Simulation summary

crystal & space group & system & method & remark & result \\
\hline
CHNH2* → CNH2* + H* on Mo(111) & - & - & harmonic transition-state theory on r2SCAN+rVV10//rev-vdW-DF2 & the same calculation in rev-vdW-DF2 missed its lab check on barriers & log10 of the forward rate constant in s⁻¹ (200 °C) 12.1; log10 of the forward rate constant in s⁻¹ (300 °C) 12.3; log10 of the forward rate constant in s⁻¹ (400 °C) 12.4; log10 of the backward rate constant in s⁻¹ (300 °C, per site at unit coverages) 5.0 \\
amorphous SiO2 with 4.1 F per nm² & - & reaction RuO4 → RuO4* (with its Ru=O added across a bond of the surface's Si, which opens), 1.45 nm² cell, gas at 10 Pa & transition-state theory on r2SCAN+rVV10 & this method missed its lab check on sticking probabilities; a higher saddle may lie on the way; an unconfirmed saddle; one patch of a glass that a learned potential made; the product can fall back, so it assumes a further step that takes 1 s; the product is barely a minimum; the slab has a lower form; with estimated vibrations & log10 of the net rate per site in s⁻¹, ignoring competing reactions (150 °C) -19.6; log10 of the net rate per site in s⁻¹, ignoring competing reactions (250 °C) -18.2; log10 of the net rate per site in s⁻¹, ignoring competing reactions (350 °C) -17.3; log10 of the net rate per site in s⁻¹, ignoring competing reactions (450 °C) -16.6 \\
gas-phase reaction HfCp(NMe2)3 + NH3 → Hf(NH2)(NMe2)3 + CpH & - & - & ωB97M(2)//PBE0-D3(BJ) & not checked against measurements; the barrier from the reactants' complex may be much higher & activation enthalpy at 298 K (one step, from separated reactants) 136.1 kJ/mol \\
slab model of the orthorhombic Pbcn HfO2 (111) surface (free-standing, 5 cation layers) & - & O exchanged for NH on both surfaces at 2 per 48 Å² each, indexed to lattice parameters 4.9, 5.7 and 5.2 Å & r2SCAN+rVV10 & not checked against measurements; it may have no barrier to the lower form; sensitive to the arrangement of H; only metastable & change from the bulk in the spacing between cation layers 1 and 2 (counted from the face with the higher vacuum level) -1.4 %; change from the bulk in the spacing between cation layers 2 and 3 (counted from the face with the higher vacuum level) 0.2 %; change from the bulk in the spacing between cation layers 3 and 4 (counted from the face with the higher vacuum level) -1.8 %; change from the bulk in the spacing between cation layers 4 and 5 (counted from the face with the higher vacuum level) -6.0 % \\
a-InGaZnO (In:Ga:Zn = 3:1:2) & - & O atom (neighbours Zn at 1.98 Å (which has 4 O), In at 2.14 Å (6 O), In at 2.23 Å (6 O), In at 2.24 Å (6 O)), pristine, quenched model 2 & r2SCAN ΔSCF & not checked against measurements; a learned potential made the glass & core-level O 1s binding-energy shift (relative to its element's mean in the defect-free film) -0.07 eV \\
gas-phase dissociative electron attachment e⁻ + BMe2(NEt2) → BMe2⁻ + NEt2 & - & - & r2SCAN-D4//ωB97X-D3(BJ) & not checked against measurements & thermochemical threshold energy at 0 K 5.00 eV \\
amorphous Si3N4 with 4.3 NH2 and 4.3 NH per nm² & - & reaction [C5H7O2]* + Mo(MeCp)(CO)2(NO) → [C5H7O2]Mo(MeCp)(CO)(NO)* + CO (Mo(MeCp)(CO)2(NO) = dicarbonyl(methylcyclopentadienyl)(nitrosyl)molybdenum) at a full inhibitor layer of acetylacetone (enol) (bound by Hacac + NH2* → C5H7O2* + NH3; 3.4 per nm²), 1.16 nm² cell, gas at 10 Pa & transition-state theory on rev-vdW-DF2//r2SCAN+rVV10 & not checked against measurements; from a constrained structure, not a true saddle; its edge-sharing tetrahedra may be unusually reactive; one patch of a glass that a learned potential made; the slab has a lower form; with estimated vibrations & Arrhenius activation energy of the reaction from the adsorbed state (250 °C) 1.61 eV; log10 of the rate constant of the reaction from the adsorbed state in s⁻¹ (250 °C) -3.1; log10 of the reverse rate constant in s⁻¹ (250 °C) 7.6; log10 of the reaction probability per collision (250 °C) -16.8 \\
wurtzite-type GaN with boron substituted on 6.25% of the cation sites & - & stress-free, Ga45B3N48 SQS supercell, one configuration, monodomain & r2SCAN+rVV10 & not checked against measurements & piezoelectric constant e33 0.69 C/m²; piezoelectric constant e31 -0.40 C/m²; piezoelectric constant e15 -0.27 C/m²; piezoelectric constant e31,f of a clamped film -0.57 C/m² \\
amorphous Al2SiO5 & - & one N2 molecule & rev-vdW-DF2 on r2SCAN+rVV10 geometries & not checked against measurements; a learned potential made the glass; in some cells counted from a lower form of the glass & solution energy at the lowest site (from the free gas, negative if bound, median over 5 cells) 0.22 eV \\
reaction WH2Cp2* + H* → WH2(Cp)* + CpH* on W(110) & - & - & harmonic transition-state theory on rev-vdW-DF2 & this method missed its lab check on barriers; the barrier may be far too high, as the path may not begin at the reactant's lowest pose; only an estimate, as no saddle converged & log10 of the forward rate constant in s⁻¹ (200 °C, per site at unit coverages) -4.5; log10 of the forward rate constant in s⁻¹ (300 °C, per site at unit coverages) -1.5; log10 of the forward rate constant in s⁻¹ (400 °C, per site at unit coverages) 0.7; log10 of the backward rate constant in s⁻¹ (300 °C, per site at unit coverages) 1.8 \\
Hf on Zr's site in free-standing monolayer 1T-ZrS2 & - & - & hybrid DFT (HSE06) & - & most stable charge with Fermi level in mid gap 0.00 e; only stable charge 0.00 e \\
amorphous WO3 with 4.1 OH per nm² (a model of tungsten's native oxide) & - & reaction O-H* + Ru(tmm)(CO)3 → O-Ru(CO)3(tmm·H)* (Ru(tmm)(CO)3 = tricarbonyl(trimethylenemethane)ruthenium) at a full inhibitor layer of (dimethylamino)trimethylsilane (bound by SiMe3(NMe2) + H* → SiC3H9* + C2H7N; 2.7 per nm²), 1.46 nm² cell, gas at 10 Pa & transition-state theory on rev-vdW-DF2//r2SCAN+rVV10 & not checked against measurements; a higher saddle may lie on the way; one patch of a glass that a learned potential made; the product can fall back, so it assumes a further step that takes 1 s; with estimated vibrations & log10 of the net rate per site in s⁻¹, ignoring competing reactions (150 °C) -44.9; log10 of the net rate per site in s⁻¹, ignoring competing reactions (250 °C) -39.0; log10 of the net rate per site in s⁻¹, ignoring competing reactions (350 °C) -35.0 \\
thermal atomic layer deposition of Rh on Rh(111) from Rh(CH2CHCH2)(CO)2 and H2, with Rh(CH2CHCH2)(CO)2 dosed first & - & doses: 10 Pa for 2 s then 100 Pa for 10 s, with 5 s purges & a mean-field microkinetic model on optB88-vdW//rev-vdW-DF2 (worse than guessing on published processes) & this model missed its lab check; the model has no sink for the precursor's carbon, so any that stays limits growth; unlimited, CVD-like growth from an endless supply of gas, with solid C favoured & net Rh growth per cycle (300 °C) 73 atoms/nm²; net Rh growth per cycle (400 °C) 3100 atoms/nm² \\
substitutional F at the O site in amorphous In2O3 & - & mean over 4 sites with 3 In around the defect's anion, Fermi level at the conduction band minimum, against ½F2 and ½O2 & hybrid DFT (HSE06) & a learned potential made the glass; not checked against measurements; the sites that gave a value needn't be typical; some sites trap no further electrons; some of its traps are shallow in r2SCAN, and may ionise in a larger cell & formation energy (charge -1) 1.10 eV \\
Al2Cu & I4/mcm & pair of substitutional titanium (replacing aluminum) and interstitial oxygen atoms, θ phase structure, 96-site supercell, 3.68 Å apart, sharing 1 host neighbour, O beside 4 Al & PBEsol on rescaled r2SCAN geometries & not checked against measurements; the interaction reaches far, so further shells and periodic images may matter & binding energy (positive if they attract) 0.044 eV \\
wurtzite-type Al0.83Sc0.17N with indium substituted on 8.33% of the cation sites & - & fully relaxed, single Al36Sc8In4N48 SQS & DFT (LDA) & - & static permittivity perpendicular to c (at fixed strain) 9.26; static permittivity along c (at fixed strain) 11.58 \\
O_i defect in amorphous In-Ga-Zn oxide, cation ratio In:Ga:Zn = 3:1:1 & - & site that at defect charge 0 hosts a peroxo group, with three O–In bonds of 2.26, 2.29 and 2.31 Å from one O and two of 2.27 and 2.28 Å from the other & HSE06 (relaxed in HSE06) & a learned potential made the glass; not checked against measurements, and a related check on crystals missed; one site in one model & transition level below conduction band (0/-1) 0.02 eV; transition level below conduction band (-1/-2) 0.38 eV; transition level above valence band (0/-2) 1.86 eV; transition level above valence band (0/-1) 2.05 eV; transition level above valence band (-1/-2) 1.68 eV \\
zircon-type HfSiO4 & - & zinc incorporated on the hafnium sublattice, energetically preferred configuration in each charge state & DD-r2SCAN & not checked against measurements & transition level above valence band (0/-2) 1.83 eV; pressure coefficient of the transition level's height above the valence band (0/-2) 1 meV/GPa; pressure coefficient of the transition level's depth below the conduction band (0/-2) 23 meV/GPa \\
gas-phase dissociative electron attachment e⁻ + CdMe2 → CdMe⁻ + CH3 & - & - & CCSD(T)//ωB97X-D3(BJ) & not checked against measurements & thermochemical threshold energy at 0 K 1.69 eV \\
wurtzite AlN & P6_3mc & tin incorporated on the aluminum sublattice, spin magnetic moments of 0 and 1 μB in charge states +1 and 0, respectively & r2SCAN + one-dimensional multiphonon theory with HSE06 coupling & one charge is never the lowest (negative U); from an extrapolated curve; near or past the s-wave limit, so it only shows fast capture; such values missed their lab check badly, and real capture can be far faster & direct multiphonon capture cross-section at 300 K (electron capture at charge +1) 4e-12 cm² \\
C in place of one Ni atom 5.0 Å below the Ni/Si-terminated NiSi(010) surface & - & axes b < a < c, C relaxes off the site & rev-vdW-DF2 & - & height of C above the clean surface's top atoms -4.98 Å; displacement of C from the lattice site 0.95 Å; distance from C to the nearest Si 1.90 Å; distance from C to the nearest Ni 2.01 Å; Bader charge of C -2.32 e; largest displacement of a host atom 0.51 Å \\
gas-phase dissociative electron attachment e⁻ + CoCp2 → CoCp + Cp⁻ & - & - & B2GP-PLYP-D3(BJ)//ωB97X-D3(BJ) & not checked against measurements; a ground state's spin is unsure & thermochemical threshold energy at 0 K 1.83 eV \\
zinc-blende InP & F-43m & silver incorporated on the indium sublattice, charge state -2, free-carrier scattering neglected & HSE06 (partly with r2SCAN force constants) + T-matrix and Boltzmann transport & the same calculation in r2SCAN missed its lab check on dopants that give free carriers; the defect's scattering is probably a little low; the change in the bonds probably reaches beyond the atoms calculated & threshold defect concentration (lowering the lattice thermal conductivity at 300 K by 10%) 4.4e+18 cm⁻³; threshold defect concentration (lowering the lattice thermal conductivity at 300 K by 50%) 8.2e+19 cm⁻³ \\
Al3Ni5 & Cmmm & missing nickel atom, position of multiplicity 4 with site point group 2mm, lattice parameter a smaller than b & DFT (r2SCAN) & - & relaxation volume (128-site supercell) -3.3 Å³ \\